ωB97M-V/SMD//B3LYP-D4 run on intermediate 2 of the GeH(SiH3)F-SiH3 + OH⁻ reaction in water (Ge–Si scission, cluster model of SiGe), 3 further explicit waters, etchant at 1 mol/L, associative path; at this point: with the bond broken and a new group on the center finished: IAO atomic charge on the departing Si atom = -0.25 e, Wiberg index of the Ge–O bond just formed = 0.81